Relaxed structures from a DFT study of Ge at the Σ9 (221)[1-10] symmetric tilt grain boundary in fcc Rh

They can include metastable forms and reference structures, such as a clean host or a free molecule. Learned potentials proposed many of the starting structures, and made any amorphous part.

A periodic cell (GeRh151), relaxed in r2SCAN with the first 24 atoms held:
152
Lattice="5.3749 8.0623 0 -5.3749 8.0623 0 0 0 24.6096" pbc="T T T"
Rh 0.672 2.05 0.546
Rh -2.016 10.112 0.546
Rh 0.672 10.112 0.546
Rh 3.359 10.112 0.546
Rh -0.672 4.211 1.101
Rh 2.016 4.21 1.101
Rh -0.672 12.273 1.101
Rh 2.016 12.273 1.101
Rh -2.016 6.545 1.684
Rh 0.672 6.545 1.684
Rh 3.359 6.545 1.684
Rh 0.672 14.607 1.684
Rh -0.672 2.514 22.925
Rh -3.359 10.576 22.925
Rh -0.672 10.576 22.925
Rh 2.016 10.576 22.925
Rh -4.703 8.241 23.508
Rh -2.016 8.241 23.508
Rh 0.672 8.241 23.508
Rh 3.359 8.241 23.508
Rh -3.359 6.081 24.064
Rh -0.672 6.081 24.064
Rh 2.016 6.081 24.064
Rh -0.672 14.143 24.064
Rh -3.361 8.731 2.364
Rh -0.673 8.731 2.363
Rh 2.013 8.73 2.366
Rh 4.702 8.73 2.366
Rh 0.67 2.92 3.01
Rh -2.017 10.983 3.015
Rh 0.672 10.982 3.01
Rh 3.358 10.982 3.012
Rh -3.362 5.166 3.614
Rh -0.671 5.165 3.613
Rh 2.016 5.17 3.607
Rh -0.674 13.233 3.607
Rh -4.703 7.395 4.249
Rh -2.018 7.39 4.235
Rh 0.667 7.395 4.248
Rh 3.357 7.393 4.247
Rh -0.672 1.571 4.906
Rh -3.359 9.637 4.903
Rh -0.675 9.637 4.903
Rh 2.013 9.633 4.906
Rh -2.016 3.834 5.521
Rh 0.665 3.837 5.508
Rh -2.016 11.896 5.516
Rh 0.678 11.9 5.508
Rh -3.357 6.055 6.155
Rh -0.676 6.054 6.153
Rh 2.011 6.052 6.155
Rh -0.67 14.114 6.155
Rh -4.704 8.274 6.787
Rh -2.018 8.279 6.793
Rh 0.669 8.274 6.788
Rh 3.357 8.273 6.791
Rh -0.672 2.47 7.4
Rh -3.364 10.541 7.406
Rh -0.668 10.541 7.405
Rh 2.016 10.532 7.401
Rh -2.017 4.712 8.06
Rh 0.671 4.704 8.051
Rh -2.017 12.777 8.058
Rh 0.67 12.766 8.051
Rh -3.359 6.938 8.703
Rh -0.674 6.935 8.701
Rh 2.01 6.931 8.704
Rh -0.669 14.992 8.704
Ge -2.015 9.176 9.238
Rh 0.679 1.118 9.297
Rh 0.663 9.18 9.297
Rh 3.358 9.179 9.296
Rh -0.67 3.373 9.933
Rh 2.013 3.372 9.94
Rh -0.67 11.434 9.938
Rh 2.011 11.436 9.933
Rh -2.017 5.552 10.63
Rh 0.671 5.556 10.627
Rh 3.358 5.556 10.625
Rh 0.67 13.62 10.626
Rh -3.36 7.885 11.206
Rh -0.674 7.885 11.207
Rh 2.016 7.893 11.213
Rh 4.7 7.893 11.212
Rh -2.018 10.034 11.721
Rh 0.671 1.988 11.758
Rh 0.669 10.051 11.759
Rh 3.357 10.053 11.754
Rh -3.366 6.008 12.855
Rh -0.671 6.008 12.855
Rh 2.015 6.01 12.852
Rh -0.677 14.073 12.852
Rh -2.017 3.861 13.399
Rh 0.674 3.851 13.409
Rh -2.017 11.904 13.404
Rh 0.666 11.913 13.409
Rh -0.676 1.515 13.981
Rh -3.36 9.573 13.982
Rh -0.681 9.573 13.981
Rh 2.012 9.576 13.98
Rh -4.707 7.391 14.67
Rh -2.017 7.389 14.668
Rh 0.672 7.392 14.67
Rh 3.358 7.392 14.669
Rh -3.362 5.14 15.319
Rh -0.671 5.14 15.319
Rh 2.017 5.14 15.318
Rh -0.675 13.203 15.319
Rh 0.67 2.893 15.914
Rh -2.017 10.953 15.909
Rh 0.67 10.955 15.914
Rh 3.358 10.956 15.912
Rh -3.361 8.732 16.548
Rh -0.672 8.732 16.548
Rh 2.015 8.733 16.547
Rh 4.703 8.733 16.548
Rh -2.017 6.493 17.208
Rh 0.671 6.493 17.209
Rh 3.358 6.493 17.209
Rh 0.67 14.555 17.209
Rh -0.674 4.231 17.822
Rh 2.013 4.231 17.822
Rh -0.676 12.293 17.822
Rh 2.012 12.294 17.822
Rh 0.67 2.014 18.456
Rh -2.017 10.075 18.456
Rh 0.671 10.076 18.456
Rh 3.358 10.076 18.456
Rh -3.359 7.858 19.09
Rh -0.672 7.857 19.09
Rh 2.015 7.858 19.09
Rh 4.703 7.858 19.09
Rh -2.018 5.597 19.704
Rh 0.67 5.597 19.703
Rh 3.357 5.597 19.704
Rh 0.67 13.659 19.704
Rh -0.674 3.358 20.364
Rh 2.014 3.358 20.364
Rh -0.675 11.42 20.364
Rh 2.013 11.42 20.365
Rh 0.67 1.134 20.998
Rh -2.017 9.196 20.997
Rh 0.671 9.196 20.998
Rh 3.358 9.196 20.997
Rh -3.361 6.949 21.595
Rh -0.673 6.949 21.596
Rh 2.014 6.948 21.596
Rh -0.674 15.011 21.596
Rh -2.017 4.7 22.245
Rh 0.67 4.699 22.244
Rh -2.017 12.761 22.245
Rh 0.67 12.761 22.244

A slab (GeRh151, net moment 6.5 μB), relaxed in r2SCAN with the first 24 atoms held:
152
Lattice="5.3749 8.0623 0 -5.3749 8.0623 0 0 0 36.47" pbc="T T F"
Rh -0.674 2.498 16.539
Rh -3.361 10.56 16.539
Rh -0.673 10.56 16.539
Rh 2.014 10.56 16.539
Rh -4.705 8.234 17.149
Rh -2.017 8.234 17.149
Rh 0.67 8.234 17.149
Rh 3.358 8.234 17.149
Rh -3.361 6.07 17.683
Rh -0.674 6.07 17.683
Rh 2.014 6.069 17.683
Rh -0.673 14.132 17.683
Rh 0.67 2.067 18.78
Rh -2.017 10.13 18.78
Rh 0.67 10.13 18.78
Rh 3.358 10.13 18.78
Rh -0.674 4.225 19.342
Rh 2.014 4.225 19.342
Rh -0.673 12.287 19.342
Rh 2.014 12.287 19.342
Rh -2.017 6.571 19.915
Rh 0.67 6.571 19.915
Rh 3.358 6.571 19.915
Rh 0.67 14.633 19.915
Rh -3.365 5.971 6.501
Rh -0.677 5.971 6.501
Rh 2.01 5.971 6.501
Rh -0.677 14.033 6.501
Rh -2.021 3.79 7.076
Rh 0.666 3.79 7.076
Rh -2.021 11.853 7.076
Rh 0.666 11.852 7.076
Rh -0.677 1.584 7.682
Rh -3.365 9.647 7.682
Rh -0.677 9.647 7.682
Rh 2.01 9.647 7.682
Rh -4.706 7.411 8.237
Rh -2.019 7.411 8.237
Rh 0.669 7.411 8.237
Rh 3.356 7.411 8.237
Rh -3.36 5.15 8.934
Rh -0.673 5.15 8.934
Rh 2.014 5.15 8.934
Rh -0.673 13.212 8.934
Rh 0.671 2.882 9.569
Rh -2.016 10.944 9.569
Rh 0.671 10.944 9.569
Rh 3.359 10.944 9.569
Rh -3.36 8.699 10.166
Rh -0.673 8.7 10.166
Rh 2.015 8.699 10.166
Rh 4.702 8.699 10.166
Rh -2.017 6.474 10.823
Rh 0.67 6.474 10.822
Rh 3.357 6.474 10.822
Rh 0.67 14.536 10.822
Rh -0.675 4.231 11.431
Rh 2.012 4.231 11.431
Rh -0.675 12.294 11.431
Rh 2.013 12.294 11.431
Rh 0.669 2.007 12.082
Rh -2.018 10.069 12.081
Rh 0.669 10.069 12.082
Rh 3.357 10.069 12.081
Rh -3.361 7.854 12.704
Rh -0.674 7.854 12.703
Rh 2.014 7.854 12.704
Rh 4.701 7.854 12.704
Rh -2.018 5.595 13.331
Rh 0.67 5.596 13.331
Rh 3.357 5.595 13.331
Rh 0.67 13.658 13.331
Rh -0.675 3.348 13.989
Rh 2.012 3.348 13.989
Rh -0.675 11.41 13.989
Rh 2.012 11.41 13.989
Rh 0.669 1.122 14.62
Rh -2.019 9.185 14.62
Rh 0.669 9.184 14.62
Rh 3.356 9.184 14.62
Rh -3.362 6.948 15.224
Rh -0.675 6.948 15.224
Rh 2.012 6.948 15.224
Rh -0.675 15.011 15.224
Rh -2.019 4.691 15.861
Rh 0.669 4.691 15.861
Rh -2.019 12.753 15.862
Rh 0.668 12.753 15.861
Rh -3.363 8.754 20.608
Rh -0.674 8.754 20.608
Rh 2.012 8.753 20.606
Rh 4.7 8.753 20.607
Rh 0.668 2.943 21.25
Rh -2.019 11.007 21.252
Rh 0.669 11.005 21.251
Rh 3.356 11.004 21.251
Rh -3.361 5.188 21.845
Rh -0.675 5.188 21.845
Rh 2.014 5.187 21.849
Rh -0.676 13.249 21.849
Rh -4.706 7.409 22.48
Rh -2.019 7.407 22.483
Rh 0.669 7.41 22.48
Rh 3.357 7.412 22.478
Rh -0.674 1.592 23.142
Rh -3.362 9.657 23.138
Rh -0.673 9.658 23.138
Rh 2.013 9.655 23.142
Rh -2.017 3.852 23.765
Rh 0.672 3.851 23.762
Rh -2.017 11.914 23.772
Rh 0.668 11.914 23.761
Rh -3.367 6.059 24.393
Rh -0.669 6.06 24.392
Rh 2.014 6.072 24.384
Rh -0.677 14.134 24.385
Rh -4.704 8.294 25.041
Rh -2.018 8.274 24.992
Rh 0.667 8.294 25.041
Rh 3.356 8.294 25.04
Rh -0.673 2.477 25.649
Rh -3.359 10.534 25.648
Rh -0.676 10.533 25.649
Rh 2.013 10.54 25.649
Rh -2.016 4.702 26.316
Rh 0.664 4.706 26.292
Rh -2.017 12.764 26.305
Rh 0.677 12.768 26.292
Rh 2.012 6.944 26.901
Rh -3.356 6.952 26.905
Rh -0.676 6.952 26.905
Rh -0.669 15.006 26.901
Rh 0.674 1.157 27.543
Rh -2.018 9.205 27.513
Rh 0.667 9.219 27.544
Rh 3.358 9.213 27.536
Rh -0.661 3.406 28.235
Rh 2.02 3.419 28.237
Rh -0.684 11.483 28.237
Rh 2.001 11.469 28.237
Rh 0.675 5.641 28.791
Rh -2.02 5.654 28.793
Rh 3.355 5.664 28.781
Rh 0.659 13.703 28.792
Rh -3.371 7.844 29.394
Rh -0.67 7.842 29.394
Rh 1.999 7.864 29.399
Rh 4.708 7.863 29.398
Ge -2.017 10.005 29.919
Rh 0.692 1.983 29.997
Rh 0.644 10.046 29.996
Rh 3.355 10.037 29.969

A slab (GeRh152, net moment 5.4 μB), relaxed in r2SCAN with the first 24 atoms held:
153
Lattice="5.3749 8.0623 0 -5.3749 8.0623 0 0 0 36.47" pbc="T T F"
Rh -0.674 2.498 16.539
Rh -3.361 10.56 16.539
Rh -0.673 10.56 16.539
Rh 2.014 10.56 16.539
Rh -4.705 8.234 17.149
Rh -2.017 8.234 17.149
Rh 0.67 8.234 17.149
Rh 3.358 8.234 17.149
Rh -3.361 6.07 17.683
Rh -0.674 6.07 17.683
Rh 2.014 6.069 17.683
Rh -0.673 14.132 17.683
Rh 0.67 2.067 18.78
Rh -2.017 10.13 18.78
Rh 0.67 10.13 18.78
Rh 3.358 10.13 18.78
Rh -0.674 4.225 19.342
Rh 2.014 4.225 19.342
Rh -0.673 12.287 19.342
Rh 2.014 12.287 19.342
Rh -2.017 6.571 19.915
Rh 0.67 6.571 19.915
Rh 3.358 6.571 19.915
Rh 0.67 14.633 19.915
Ge -4.705 8.161 6.019
Rh -3.357 6.025 6.469
Rh -0.678 5.981 6.501
Rh 2.012 5.98 6.502
Rh -0.685 14.089 6.467
Rh -2.019 3.79 7.072
Rh 0.667 3.81 7.055
Rh -2.021 11.854 7.073
Rh 0.668 11.889 7.067
Rh -0.681 1.569 7.591
Rh -3.357 9.631 7.588
Rh -0.674 9.658 7.68
Rh 2.011 9.658 7.68
Rh -1.99 7.413 8.249
Rh 0.669 7.419 8.24
Rh -4.707 7.381 8.331
Rh 3.327 7.411 8.251
Rh -3.354 5.147 8.933
Rh -0.67 5.139 8.929
Rh 2.011 5.14 8.931
Rh -0.678 13.21 8.932
Rh 0.671 2.867 9.545
Rh -2.019 10.945 9.565
Rh 3.361 10.945 9.565
Rh 0.672 10.955 9.559
Rh -3.358 8.703 10.167
Rh -0.673 8.711 10.168
Rh 2.014 8.71 10.168
Rh 4.698 8.703 10.167
Rh -2.015 6.474 10.818
Rh 0.67 6.474 10.821
Rh 3.356 6.474 10.819
Rh 0.67 14.524 10.86
Rh -0.673 4.229 11.426
Rh 2.01 4.228 11.427
Rh -0.675 12.294 11.441
Rh 2.013 12.295 11.442
Rh 0.669 2.005 12.072
Rh -2.017 10.071 12.081
Rh 0.669 10.072 12.084
Rh 3.355 10.071 12.081
Rh -3.359 7.853 12.707
Rh -0.673 7.856 12.704
Rh 2.013 7.856 12.704
Rh 4.699 7.853 12.707
Rh -2.012 5.594 13.329
Rh 0.67 5.596 13.329
Rh 3.352 5.594 13.328
Rh 0.67 13.648 13.339
Rh -0.674 3.347 13.986
Rh 2.011 3.346 13.986
Rh -0.677 11.411 13.992
Rh 2.013 11.412 13.992
Rh 0.669 1.123 14.618
Rh -2.019 9.185 14.622
Rh 0.669 9.185 14.622
Rh 3.356 9.185 14.622
Rh -3.362 6.946 15.22
Rh -0.675 6.947 15.224
Rh 2.013 6.947 15.224
Rh -0.675 15.009 15.22
Rh -2.016 4.69 15.864
Rh 0.669 4.69 15.86
Rh -2.021 12.752 15.863
Rh 0.669 12.754 15.864
Rh -3.363 8.754 20.608
Rh -0.675 8.754 20.608
Rh 2.012 8.754 20.608
Rh 4.7 8.754 20.608
Rh 0.668 2.944 21.251
Rh -2.019 11.006 21.251
Rh 0.669 11.007 21.251
Rh 3.356 11.006 21.251
Rh -3.362 5.188 21.848
Rh -0.675 5.188 21.848
Rh 2.013 5.188 21.848
Rh -0.674 13.251 21.848
Rh -4.706 7.41 22.48
Rh -2.019 7.41 22.479
Rh 0.669 7.41 22.479
Rh 3.356 7.41 22.48
Rh -0.674 1.592 23.141
Rh -3.361 9.655 23.141
Rh -0.674 9.655 23.141
Rh 2.013 9.655 23.141
Rh -2.017 3.854 23.765
Rh 0.67 3.854 23.765
Rh -2.017 11.916 23.765
Rh 0.67 11.917 23.765
Rh -3.362 6.069 24.387
Rh -0.675 6.069 24.387
Rh 2.013 6.069 24.387
Rh -0.675 14.132 24.387
Rh -4.706 8.292 25.04
Rh -2.019 8.292 25.04
Rh 0.669 8.292 25.04
Rh 3.356 8.292 25.04
Rh -0.674 2.474 25.647
Rh -3.361 10.536 25.647
Rh -0.674 10.536 25.647
Rh 2.014 10.536 25.647
Rh -2.016 4.699 26.303
Rh 0.671 4.699 26.303
Rh -2.017 12.762 26.303
Rh 0.671 12.762 26.303
Rh -3.36 6.943 26.902
Rh -0.673 6.943 26.902
Rh 2.015 6.943 26.902
Rh -0.673 15.005 26.902
Rh 0.671 1.149 27.536
Rh -2.017 9.212 27.536
Rh 0.671 9.211 27.536
Rh 3.358 9.212 27.536
Rh -0.675 3.411 28.232
Rh 2.012 3.411 28.232
Rh -0.675 11.473 28.232
Rh 2.012 11.473 28.232
Rh -2.021 5.646 28.788
Rh 0.667 5.646 28.788
Rh 3.354 5.646 28.788
Rh 0.667 13.708 28.788
Rh -3.365 7.852 29.394
Rh -0.677 7.852 29.394
Rh 2.01 7.852 29.394
Rh 4.698 7.852 29.394
Rh 0.666 1.971 29.969
Rh -2.021 10.033 29.968
Rh 0.666 10.033 29.968
Rh 3.354 10.033 29.969

A slab (GeRh151, net moment 5.5 μB), relaxed in r2SCAN with the first 24 atoms held:
152
Lattice="5.3749 8.0623 0 -5.3749 8.0623 0 0 0 36.47" pbc="T T F"
Rh -0.674 2.498 16.539
Rh -3.361 10.56 16.539
Rh -0.673 10.56 16.539
Rh 2.014 10.56 16.539
Rh -4.705 8.234 17.149
Rh -2.017 8.234 17.149
Rh 0.67 8.234 17.149
Rh 3.358 8.234 17.149
Rh -3.361 6.07 17.683
Rh -0.674 6.07 17.683
Rh 2.014 6.069 17.683
Rh -0.673 14.132 17.683
Rh 0.67 2.067 18.78
Rh -2.017 10.13 18.78
Rh 0.67 10.13 18.78
Rh 3.358 10.13 18.78
Rh -0.674 4.225 19.342
Rh 2.014 4.225 19.342
Rh -0.673 12.287 19.342
Rh 2.014 12.287 19.342
Rh -2.017 6.571 19.915
Rh 0.67 6.571 19.915
Rh 3.358 6.571 19.915
Rh 0.67 14.633 19.915
Rh -3.365 5.971 6.501
Rh -0.677 5.971 6.501
Rh 2.01 5.971 6.501
Rh -0.678 14.033 6.501
Rh -2.021 3.79 7.076
Rh 0.666 3.79 7.076
Rh -2.021 11.852 7.076
Rh 0.666 11.852 7.076
Rh -0.677 1.584 7.683
Rh -3.365 9.646 7.683
Rh -0.677 9.646 7.683
Rh 2.01 9.646 7.683
Rh -4.706 7.411 8.237
Rh -2.019 7.411 8.237
Rh 0.668 7.411 8.238
Rh 3.356 7.411 8.237
Rh -3.361 5.15 8.934
Rh -0.673 5.15 8.934
Rh 2.014 5.15 8.934
Rh -0.673 13.212 8.934
Rh 0.671 2.881 9.569
Rh -2.016 10.944 9.569
Rh 0.671 10.944 9.569
Rh 3.359 10.944 9.569
Rh -3.361 8.699 10.167
Rh -0.673 8.699 10.166
Rh 2.015 8.699 10.167
Rh 4.702 8.699 10.167
Rh -2.018 6.474 10.823
Rh 0.67 6.474 10.823
Rh 3.357 6.474 10.823
Rh 0.67 14.536 10.823
Rh -0.675 4.231 11.432
Rh 2.012 4.231 11.432
Rh -0.675 12.294 11.432
Rh 2.012 12.293 11.432
Rh 0.669 2.007 12.082
Rh -2.018 10.069 12.082
Rh 0.669 10.069 12.082
Rh 3.356 10.069 12.082
Rh -3.361 7.854 12.704
Rh -0.674 7.854 12.704
Rh 2.014 7.854 12.704
Rh 4.701 7.854 12.704
Rh -2.018 5.595 13.331
Rh 0.67 5.595 13.331
Rh 3.357 5.595 13.331
Rh 0.67 13.658 13.331
Rh -0.675 3.347 13.989
Rh 2.012 3.347 13.989
Rh -0.675 11.41 13.989
Rh 2.012 11.41 13.989
Rh 0.669 1.122 14.62
Rh -2.018 9.184 14.62
Rh 0.669 9.184 14.62
Rh 3.356 9.184 14.62
Rh -3.363 6.948 15.224
Rh -0.675 6.948 15.224
Rh 2.012 6.948 15.224
Rh -0.675 15.01 15.224
Rh -2.019 4.691 15.861
Rh 0.668 4.691 15.862
Rh -2.019 12.753 15.861
Rh 0.669 12.753 15.861
Rh -3.361 8.753 20.606
Rh -0.674 8.752 20.609
Rh 2.013 8.753 20.605
Rh 4.7 8.752 20.609
Rh 0.668 2.941 21.25
Rh -2.018 11.003 21.251
Rh 0.67 11.003 21.252
Rh 3.358 11.004 21.25
Rh -3.361 5.186 21.846
Rh -0.673 5.186 21.846
Rh 2.013 5.186 21.846
Rh -0.674 13.244 21.855
Rh -4.705 7.407 22.479
Rh -2.018 7.408 22.478
Rh 0.67 7.408 22.478
Rh 3.356 7.407 22.479
Rh -0.673 1.585 23.145
Rh -3.361 9.65 23.136
Rh 2.014 9.65 23.137
Rh -0.673 9.652 23.142
Rh -2.014 3.852 23.762
Rh 0.669 3.85 23.763
Rh -2.02 11.911 23.771
Rh 0.675 11.911 23.769
Rh -3.362 6.067 24.386
Rh -0.673 6.067 24.384
Rh 2.015 6.066 24.386
Rh -0.673 14.126 24.373
Rh -4.703 8.288 25.042
Rh -2.018 8.291 25.04
Rh 0.67 8.291 25.04
Rh 3.355 8.288 25.04
Rh -0.673 2.469 25.644
Rh -3.349 10.543 25.631
Rh 2.004 10.546 25.63
Rh -0.673 10.54 25.655
Rh -2.017 4.694 26.301
Rh 0.674 4.694 26.302
Rh -2.009 12.768 26.311
Rh 0.667 12.769 26.311
Rh -3.359 6.936 26.9
Rh -0.671 6.938 26.897
Rh 2.014 6.936 26.901
Rh -0.672 15.029 26.934
Rh 0.672 1.148 27.529
Rh -2.016 9.214 27.532
Rh 0.673 9.214 27.532
Rh 3.357 9.21 27.528
Rh -0.674 3.393 28.229
Rh 2.007 3.402 28.244
Rh -0.673 11.478 28.242
Rh 2.021 11.465 28.244
Rh -2.02 5.629 28.784
Rh 0.667 5.628 28.783
Rh 3.34 5.651 28.811
Rh 0.683 13.711 28.81
Rh -3.325 7.84 29.394
Rh -0.676 7.84 29.395
Rh 1.974 7.838 29.394
Ge 4.7 7.812 29.435
Rh 0.642 1.899 29.97
Rh -2.023 10.025 29.969
Rh 0.675 10.025 29.97
Rh 3.382 9.963 29.969
